First-principles data

an adlayer of OH on Si-terminated Mo3Si(110), 1.35 nm² cell by RPBE//rev-vdW-DF2 (remark: not checked against measurements) -> mean formation energy per adsorbate (0.7 per nm², against H2O(g) and H2(g)) -0.53 eV, mean formation energy per adsorbate (8.9 per nm², against H2O(g) and H2(g)) -0.46 eV
atomic Nb adlayer on Si-terminated NbSi₂(101̄2), cell cross-section 1.53 nm^2 by RPBE//rev-vdW-DF2 (remark: not checked against measurements) -> mean formation energy per adsorbate (0.7 per nm², against Nb(s)) 0.13 eV
atomic N adlayer on Al-terminated NiAl(100), cell cross-section 1.0 nm^2 by r²SCAN+rVV10//rev-vdW-DF2 (remark: not checked against measurements; the surface itself rearranges) -> mean formation energy per adsorbate (12.1 per nm², against N2(g)) -1.67 eV, mean formation energy per adsorbate (13.1 per nm², against N2(g)) -1.50 eV
adlayer of Cp on Si-terminated C54-TiSi2(111), cell cross-section 1.36 nm^2 by rev-vdW-DF2 (remark: not checked against measurements) -> mean formation energy per adsorbate (1.5 per nm², against CH4(g) and H2(g)) 5.46 eV, mean formation energy per adsorbate (2.2 per nm², against CH4(g) and H2(g)) 5.54 eV, mean formation energy per adsorbate (2.9 per nm², against CH4(g) and H2(g)) 5.58 eV, mean formation energy per adsorbate (3.7 per nm², against CH4(g) and H2(g)) 5.66 eV, mean formation energy per adsorbate (4.4 per nm², against CH4(g) and H2(g)) 5.78 eV
N adatom layer on IrAl(110) terminated by both Al and Ir atoms, cell cross-section 1.02 nm^2 by r²SCAN+rVV10//rev-vdW-DF2 (remark: not checked against measurements; the surface itself rearranges; at best metastable in rev-vdW-DF2) -> mean formation energy per adsorbate (13.7 per nm², against N2(g)) 0.59 eV
adsorbed layer of Cl atoms on Pt(111), cell cross-section 1.29 nm^2 by r²SCAN+rVV10//rev-vdW-DF2 -> mean formation energy per adsorbate (0.8 per nm², against Cl2(g)) -1.83 eV, mean formation energy per adsorbate (3.1 per nm², against Cl2(g)) -1.68 eV, mean formation energy per adsorbate (4.7 per nm², against Cl2(g)) -1.61 eV, mean formation energy per adsorbate (6.2 per nm², against Cl2(g)) -1.57 eV, mean formation energy per adsorbate (7.8 per nm², against Cl2(g)) -1.48 eV, mean formation energy per adsorbate (9.3 per nm², against Cl2(g)) -1.35 eV
adsorbed CN on the (111) surface of molybdenum, cell cross-section 1.2 nm^2 by rev-vdW-DF2 (remark: the surface itself rearranges; at best metastable in rev-vdW-DF2; a forced packing, past saturation; lies above a mixture of thinner and denser layers in rev-vdW-DF2) -> mean formation energy per adsorbate (16.6 per nm², against CH4(g), NH3(g) and H2(g)) 2.20 eV
adsorbed NH₂ on the (211) surface of rhodium, cell cross-section 1.07 nm^2 by optB88-vdW//rev-vdW-DF2 (remark: lies above a mixture of thinner and denser layers in rev-vdW-DF2) -> mean formation energy per adsorbate (16.9 per nm², against NH3(g) and H2(g)) 0.41 eV
an adlayer of SiCl on W(110), 1.14 nm² cell by RPBE//rev-vdW-DF2 (remark: at best metastable in rev-vdW-DF2; a forced packing, past saturation; lies above a mixture of thinner and denser layers in rev-vdW-DF2) -> mean formation energy per adsorbate (11.4 per nm², against SiH4(g), HCl(g) and H2(g)) -0.98 eV, mean formation energy per adsorbate (13.2 per nm², against SiH4(g), HCl(g) and H2(g)) -0.23 eV
adlayer of atomic Mo on Mo/Si-terminated tetragonal MoSi2(110), cell cross-section 1.25 nm^2 by r²SCAN+rVV10//rev-vdW-DF2 (remark: not checked against measurements; lies above a mixture of thinner and denser layers in rev-vdW-DF2) -> mean formation energy per adsorbate (3.2 per nm², against Mo(s)) 1.39 eV, mean formation energy per adsorbate (5.6 per nm², against Mo(s)) 1.28 eV, mean formation energy per adsorbate (7.2 per nm², against Mo(s)) 1.15 eV, mean formation energy per adsorbate (8.8 per nm², against Mo(s)) 1.13 eV, mean formation energy per adsorbate (11.2 per nm², against Mo(s)) 0.97 eV, mean formation energy per adsorbate (12.8 per nm², against Mo(s)) 0.91 eV
an adlayer of NiCp on Si-terminated NiSi2(111), 1.54 nm² cell by RPBE//rev-vdW-DF2 (remark: not checked against measurements) -> mean formation energy per adsorbate (0.7 per nm², against Ni(s), CH4(g) and H2(g)) 5.93 eV, mean formation energy per adsorbate (1.3 per nm², against Ni(s), CH4(g) and H2(g)) 5.93 eV, mean formation energy per adsorbate (2.0 per nm², against Ni(s), CH4(g) and H2(g)) 5.98 eV, mean formation energy per adsorbate (2.6 per nm², against Ni(s), CH4(g) and H2(g)) 6.00 eV, mean formation energy per adsorbate (3.9 per nm², against Ni(s), CH4(g) and H2(g)) 6.78 eV
adsorbed BH on the (101̄1) surface of ruthenium, cell cross-section 0.93 nm^2 by RPBE//rev-vdW-DF2 -> mean formation energy per adsorbate (17.3 per nm², against BH3(g) and H2(g)) -1.55 eV, mean formation energy per adsorbate (22.7 per nm², against BH3(g) and H2(g)) -1.27 eV, mean formation energy per adsorbate (23.8 per nm², against BH3(g) and H2(g)) -1.20 eV